Simulation summary

compound & space group & system & functional & remark & result \\
\hline
low-density amorphous structure of InGaZnO$_{4}$ at 5.53 grams per cubic centimetre & - & O atom (of those within 4 Å) whose 1s level changes most at an O vacancy holding one H (charge +1) & LAK ΔSCF on r2SCAN geometries & not checked against measurements; a learned potential made the glass; without the cell's charged background, about 0.2 eV higher per unit of positive charge; some sites aren't minima in HSE06; some sites include a lasting rearrangement of the glass & average O 1s binding energy shift of 24 sites with respect to the O average in the defect-free film 0.17 eV; O 1s core-level binding energy shift relative to the O average in the defect-free film (minimum over 24 sites) -0.82 eV; O 1s core-level shift (CLS) from the mean O 1s BE of the defect-free film, maximum across 24 sites 1.42 eV; mean O 1s binding-energy shift of the 4 sites coordinated by 3 In and 1 Zn, referenced to the mean for O in the defect-free film -0.05 eV; O 1s BE shift vs. the defect-free film's O mean (average of the 5 sites with 1 In, 1 Ga, and 1 Zn nearest neighbors) -0.03 eV \\
amorphous HfO$_{2}$ layer between (001)-oriented TiN electrodes with an additional 5.2 oxygen atoms per square nanometre & - & O atom (bonded to 3 Hf at 2.03 to 2.23 Å; 2.6 Å from the defect's centre; 4.5 Å into the amorphous HfO2 from the electrode's outer plane) at an O vacancy (4.2 Å into the amorphous HfO2 from the electrode's outer plane) in a stack & PBEsol ΔSCF on r2SCAN geometries & atoms' shifts narrowly missed their lab check; one small model of the interface; the stack has a lower, rebuilt form; includes a wider rearrangement of the stack; atoms move off their sites; the defect has rebonded away from its first site; the shift's zero is unsure by a few tenths of an eV & O 1s BE shift (reference: mean peak position in defect-free amorphous HfO$_{2}$, 3–5.5 Å from the metal) 0.42 eV; O 1s core-level shift in the initial-state approximation, referenced to the average over sites 3–5.5 Å from the metal in defect-free a-HfO$_{2}$ 0.54 eV; screening part of the O 1s XPS chemical shift, measured from the mean line position 3–5.5 Å away from the metal in amorphous HfO$_{2}$ with the defect absent -0.12 eV \\
amorphous In$_{2}$O$_{3}$ & - & O atom (neighbours In at 2.07 Å (which has 5 O), In at 2.17 Å (6 O), In at 2.24 Å (6 O); 2.66 Å from the defect) at an O vacancy (charge +2; the missing O was bonded to 4 In; nearest metals In at 2.1 Å, In at 2.2 Å, In at 2.3 Å, In at 2.7 Å and In at 3.5 Å) & LAK ΔSCF on r2SCAN geometries & not checked against measurements; a learned potential made the glass; the structure isn't a minimum in HSE06; includes a lasting rearrangement of the glass; without the cell's charged background, about 0.2 eV higher per unit of positive charge & O 1s core-level binding energy shift relative to the O average in the defect-free film 0.15 eV \\
clean (0001)-oriented α-Al$_{2}$O$_{3}$ surface & - & O atom (in C3H5O2; bonded to C; accepting an H bond from O) of reacted EtCOOH (split into C3H5O2 (on Al) and H (on O)), at a coverage of 0.73/nm² & r2SCAN ΔSCF on r2SCAN+rVV10 geometries & not checked against measurements; other products may be lower & core-level O 1s binding-energy shift (relative to O bonded to C in gaseous EtCOOH) -1.03 eV; initial-state part of the O 1s shift (relative to O bonded to C in gaseous EtCOOH) 0.25 eV; final-state (screening) part of the O 1s shift (relative to O bonded to C in gaseous EtCOOH) -1.28 eV \\
SiO$_{2}$ on (111)-oriented Si & - & O atom (bonded to 2 Si at 1.59 to 1.60 Å with an angle of 167°; 3.0 Å from the defect's centre; 5.9 Å into the amorphous SiO2 from the interface) at interstitial H (charge +1; 5.1 Å into the amorphous SiO2 from the interface) in a stack & r2SCAN ΔSCF on HSE06 geometries & atoms' shifts narrowly missed their lab check; one small model of the interface & oxygen 1s binding energy minus its average over the interior of the amorphous SiO$_{2}$ lacking the defect 0.82 eV \\
amorphous In-Zn-O with In:Zn = 1:5 & - & O atom (neighbours Zn at 1.95 Å (which has 4 O), Zn at 1.96 Å (4 O), Zn at 1.98 Å (4 O), Zn at 2.04 Å (4 O)), defect-free, melt-quenched sample 1 & LAK ΔSCF on r2SCAN geometries & not checked against measurements; a learned potential made the glass & O 1s core-level binding energy shift relative to the O average in the defect-free film 0.23 eV \\
silanol-terminated SiO$_{2}$ (α-cristobalite, (101) face) with 4.9 single ≡Si–OH sites per nm² & - & O atom (in C9H17N2O3Zr; bonded to H and O; accepting an H bond from O, donating an H bond to O) of the adsorbed product of the step O-Zr(C5H5)(NMe2)2* + O3 → O-Zr(C5H5)(NMe2)(NMeCH2-OOOH)* (earlier: ZrCp(NMe2)3 binds at O-H and loses NMe2 as HNMe2), at a coverage of 0.61/nm² & HSE06 ΔSCF on r2SCAN+rVV10 geometries & not checked against measurements; the product may have lower forms; less sure, as electrons probably drifted into a level that the hole pulls down & chemical shift ΔE$_{b}$ of the oxygen 1s binding energy relative to oxygen bonded to oxygen in O$_{3}$ vapour -2.50 eV \\
B4 ZnO & - & Si–vacancy complex (Si$_\text{Zn}$–Vac$_\text{Zn}$), charge 0, atom: O with 3 Zn at 1.88 to 1.89 Å, 2.1 Å from the defect & HSE06 ΔSCF on r2SCAN geometries & such values missed their lab check & E$_{B}$(O 1s) − E$_{B}$(O 1s, perfect crystal) -1.33 eV \\
cubic Y2O3 & Ia-3 & interstitial H, charge -1, atom: O with 4 Y at 2.21 to 2.29 Å, 2.5 Å from the defect & r2SCAN ΔSCF & such values missed their lab check & E$_{B}$(O 1s) − E$_{B}$(O 1s, perfect crystal) -0.38 eV; O 1s initial-state CLS vs. defect-free bulk -0.40 eV; screening contribution to the O 1s binding-energy shift with respect to the pristine crystal 0.02 eV \\
Mo(110)/a-Al$_{2}$O$_{3}$/Mo(110) (+6.2 O/nm²) & - & O atom (bonded to 3 Al at 1.72 to 1.82 Å; 2.4 Å from the defect's centre; 3.5 Å into the amorphous Al2O3 from the electrode's outer plane) at an O vacancy (3.9 Å into the amorphous Al2O3 from the electrode's outer plane) in a stack & LAK ΔSCF on r2SCAN geometries & atoms' shifts narrowly missed their lab check; one small model of the interface; the stack has a lower, rebuilt form; includes a wider rearrangement of the stack; the shift's zero is unsure by a few tenths of an eV & O 1s BE shift (reference: mean peak position in defect-free amorphous Al$_{2}$O$_{3}$, 3–5.5 Å from the metal) 0.77 eV \\
amorphous In-Zn-O with In:Zn = 5:1 & - & O atom (of those within 4 Å) whose 1s level changes most at interstitial H (charge -1) & LAK ΔSCF on r2SCAN geometries & not checked against measurements; a learned potential made the glass; without the cell's charged background, about 0.2 eV higher per unit of positive charge; some sites include a lasting rearrangement of the glass; most sites probably have a lower form & average O 1s binding energy shift of 8 sites with respect to the O average in the defect-free film -0.26 eV; O 1s core-level binding energy shift relative to the O average in the defect-free film (minimum over 8 sites) -0.66 eV; O 1s core-level shift (CLS) from the mean O 1s BE of the defect-free film, maximum across 8 sites 0.17 eV; average O 1s chemical shift for oxygen bonded to 3 In (3 sites, relative to the mean oxygen binding energy in the defect-free film) -0.50 eV; mean O 1s binding-energy shift of the 3 sites coordinated by 3 In and 1 Zn, referenced to the mean for O in the defect-free film -0.22 eV \\
amorphous oxide with a metal composition of In:Ga:Zn = 2:2:1 & - & O atom (neighbours Ga at 1.89 Å (which has 4 O), In at 2.12 Å (6 O), In at 2.31 Å (5 O)), defect-free, melt-quenched sample 1 & LAK ΔSCF on r2SCAN geometries & not checked against measurements; a learned potential made the glass & O 1s core-level binding energy shift relative to the O average in the defect-free film 0.35 eV \\
amorphous oxide with a metal composition of In:Ga:Zn = 3:2:1 & - & O atom (neighbours In at 2.19 Å (which has 6 O), In at 2.19 Å (5 O), In at 2.23 Å (5 O), In at 2.50 Å (6 O), In at 2.54 Å (5 O); 2.64 Å from the defect) at interstitial H (charge -1; as H on metal; nearest metals In at 1.7 Å, In at 2.0 Å, Ga at 2.6 Å, Ga at 2.7 Å and Ga at 3.5 Å) & r2SCAN ΔSCF & not checked against measurements; a learned potential made the glass; usually not the lowest form at this charge; without the cell's charged background, about 0.2 eV higher per unit of positive charge & O 1s core-level binding energy shift relative to the O average in the defect-free film -0.20 eV \\
monoclinic HfO2(001) on amorphous SiO2 & - & O atom (bonded to 2 Si at 1.63 to 1.64 Å with an angle of 134°; 5.4 Å from the defect's centre; 3.6 Å into the amorphous SiO2 from the interface) at an O vacancy (charge 0; 0.5 Å into the monoclinic HfO2 from the interface) in a stack & PBEsol ΔSCF on HSE06 geometries & atoms' shifts narrowly missed their lab check; one small model of the interface & O 1s binding energy shift with respect to the same atom without the defect -0.23 eV; contribution of initial-state effects to the oxygen 1s XPS shift compared with the same atom without the defect -0.24 eV; final-state relaxation contribution to the O 1s BE shift vs. the same atom with no defect 0.01 eV \\
amorphous In-Zn-O with In:Zn = 1:3 & - & O atom (neighbours Zn at 1.90 Å (which has 4 O), Zn at 1.95 Å (4 O), Zn at 2.13 Å (4 O), In at 2.15 Å (6 O); 2.44 Å from the defect) at interstitial H (charge -1; as H on metal; nearest metals Zn at 1.7 Å, Zn at 1.7 Å, Zn at 2.6 Å, Zn at 2.6 Å and Zn at 2.7 Å) & LAK ΔSCF on r2SCAN geometries & not checked against measurements; a learned potential made the glass; usually not the lowest form at this charge; without the cell's charged background, about 0.2 eV higher per unit of positive charge & O 1s core-level binding energy shift relative to the O average in the defect-free film -0.49 eV \\
clean W(110) & - & O atom (bonded to 3 W of the surface) of the adsorbed product of the step MoO2Cl2 → MoOCl2* + O*, at a coverage of 0.88/nm² & PBEsol ΔSCF on r2SCAN+rVV10 geometries & not checked against measurements; the product may have lower forms & O 1s core-level shift (CLS) from O bound to Mo in gas-phase MoO$_{2}$Cl$_{2}$ after conversion to the vacuum scale by adding the adsorbate-free surface's work function -2.80 eV \\